Simulation summary

amorphous oxide of In and Ga in the atomic ratio 2:1, Ga atom (bonded to 5 O; 2.54 Å from the defect) at an O vacancy with one H 2.8 Å away (charge -1; as H on metal; the missing O was bonded to 2 In and 2 Ga; the metals nearest to the vacant site are In at 1.8 Å, Ga at 1.9 Å, In at 2.2 Å, Ga at 2.5 Å and Ga at 3.6 Å) by LAK on r2SCAN geometries (remark: such values missed their lab check; a learned potential made the glass; metals trap two of the electrons, and in HSE06 such forms are almost never as stable as charge +1; includes a lasting rearrangement of the glass) → C_Q (e²qQ/h) of ⁷¹Ga 20.3 MHz
Ag interstitial in a-TiO₂, E_F − E_VBM = E_g/2 by HSE06 on r2SCAN geometries (remark: not checked against measurements; a learned potential made the glass) → most stable charge state 1 e
SiO2 on GaN(1-100), O atom (bonded to 1 Si at 1.61 Å and 1 Ga at 1.78 Å with an angle of 140°; 2.9 Å from the defect's centre; 1.2 Å into the amorphous SiO2 from the interface) at an N vacancy (charge +1; 0.6 Å into the GaN from the interface) in a stack by HSE06 (remark: one small model of the interface; atoms move off their sites) → ground-state IAO charge of O -0.86 e
AlN(101̄0) with one NH₂ adsorbed at each top-layer Al site and one H at each top-layer N site, surface N atom (bonded to 2 H and Al, and to Si of the adsorbate; 0.1 Å above the adsorbate-free surface's top heavy atom; one of 2 alike) beside intact adsorbed SiCl4, adsorbate coverage of 1.08 per nm² by r2SCAN+rVV10 → N–H bond length 1.02 Å, N–Al bond length 1.91 Å, d(N–Si_ads) 1.98 Å
SiClI₂(ads) → SiClI(ads) + I(ads) on CoSi₂(110) with mixed Co/Si termination by harmonic transition-state theory on optB88-vdW//rev-vdW-DF2 (remark: the same calculation in rev-vdW-DF2 missed its lab check on barriers; the saddle has no imaginary mode on a rigid slab) → log10 of the forward rate constant in s⁻¹ at 200 °C 11.2, log10 of the forward rate constant in s⁻¹ at 300 °C 11.4, log10 of the forward rate constant in s⁻¹ at 400 °C 11.6, log10 of the backward rate constant in site⁻¹ s⁻¹ at 300 °C and unit coverages 9.6
amorphous oxide of Ga and Zn in the atomic ratio 1:1, O atom (bonded to 2 Ga and 1 Zn at 1.83 to 1.90 Å), defect-free, melt-quenched sample 4 by r²SCAN (remark: such values missed their lab check; a learned potential made the glass) → ¹⁷O quadrupole coupling constant (C_Q) 5.05 MHz, η_Q 0.32
α-cristobalite SiO2(101) with 2.4 OSiMe3 and 2.4 OH per nm², N atom (in a molecule with no bond to the surface; bonded to 2 C and Mo; one of 2 alike) of intact adsorbed Mo(NtBu)2(NMe2)2, coverage 0.61 per nm² by r2SCAN ΔSCF on r2SCAN+rVV10 geometries (remark: its lab check passed, but had no case like this; one of several forms of this termination) → N 1s binding energy (referenced to the vacuum level of the adsorbate-free surface, calibrated to one measured line) 402.26 eV
XeF₂ on the GaN(0001) surface with 3/4 ML NH₂ and 1/4 ML NH₃ on the top Ga atoms, coverage 0.95 per nm², reacted: split into Xe (unbound) and 2 × F (unbound), 2 Xe-F bonds opened by rev-vdW-DF2//r2SCAN+rVV10 (remark: not checked against measurements; the slab has an unscreened polarization field; other products may be lower) → energy change on reactive adsorption of the gas-phase molecule (negative if exothermic) -3.11 eV
polar orthorhombic (Pca21) ZrO2 with Sc on 6.25% of the cation sites and W on 3.12% of the cation sites, stress-free, one quasi-random Zr29Sc2WO64 cell by r2SCAN+rVV10 (remark: not checked against measurements) → bulk modulus K (VRH) 201 GPa, Hill-averaged shear modulus 106 GPa
monoclinic ZrO2 (space group P21/c), Ga on Zr's site next to Ta on Zr's site, charge +1, spin 1/2, about C1 symmetry, nucleus: O with 3 Zr at 2.04 to 2.19 Å, 2.74 Å from the atom with the most spin by r2SCAN on HSE06 geometries (remark: a lower, rearranged state exists; the sign means little, as η is near 1) → ¹⁷O quadrupolar coupling constant C_Q 1.22 MHz
zinc blende Si₀.₅Ge₀.₅, gold dopant on a silicon site (Au(Si)), an ordered alloy, charge 0, spin 1/2, about Cs symmetry, nucleus: Si with 4 Ge at 2.39 to 2.40 Å, 4.64 Å from the atom with the most spin, mean of 2 alike by HSE06 (remark: not the lowest state that a search found; the ground state is unsure; sensitive to the k-mesh) → local spin population from Voronoi analysis 0.026 electrons, spin-up minus spin-down s occupation in the atom's PAW sphere 0.002 electrons, local p-channel spin population (PAW-sphere projection) 0.009 electrons, d-orbital spin population in the atom's PAW sphere 0.001 electrons
C on Si's site near the interface of SiO2 on the polar faces of 4H-SiC (model 3), 0.8 Å into the 4H-SiC from interface 1, the Si face, (0001), of 4H-SiC against SiO2, at a site bonded to 3 C + 1 O by r²SCAN (remark: one site in one model; its rebonding leaves an atom further out short of a bond; the same calculation in HSE06 missed its lab check) → effective correlation energy U_eff at charge state +1 0.03 eV
cubic Y₂O₃ (space group Ia3̄, No. 206), chlorine dopant on an oxygen site (Cl(O)), charge -1, spin 1, about C1 symmetry, nucleus: Cl with 4 Y at 2.54 to 2.75 Å and 2 O at 2.90 Å, part of the defect, 2.66 Å from the atom with the most spin by r2SCAN on HSE06 geometries (remark: the isotropic part lacks core polarization; in a test radical the isotropic part was over 25% off the all-electron value) → ³⁵Cl isotropic hyperfine coupling constant 6.55 MHz, anisotropic HFCC b for ³⁵Cl (A∥ = a_iso + 2b) 0.39 MHz
3C-SiC (space group F4̄3m, No. 216), gallium dopant on a carbon site (Ga(C)), q = +1, spin state 2S = 2 by PBEsol (remark: rough, as its electronic state depends on the k-points; sensitive to a small gap between the defect's levels) → smallest eigenvalue of the on-site force-constant matrix of Ga 13.8 eV/Å², Ga self-force constant in the principal direction of intermediate stiffness 13.8 eV/Å², Ga self-force constant along the stiffest principal axis 21.9 eV/Å²
clean Au(111) single-crystal surface, ordered monolayer of the phosphonic acid C10H6F17O3P (R-PO(OH)2 → RPO3* + H2, R = 1H,1H,2H,2H-perfluorodecyl) by rev-vdW-DF2 (remark: not checked against measurements; without the herringbone reconstruction; a small difference, which magnifies errors) → differential reaction energy per molecule from 2.29 to 2.75 molecules/nm² (negative = favorable) 0.2 eV, differential reaction energy per molecule from 2.75 to 3.43 molecules/nm² (negative = favorable) 0.6 eV
WSi₂, [11̄1]-oriented step edge on the (110) face, C11b type, unreconstructed surface, single-layer step by LDA on rescaled PBEsol geometries (remark: not checked against measurements; not resolved from the numerical error) → prefactor A of the repulsive energy per unit length A/w² between steps a distance w apart -128 meV Å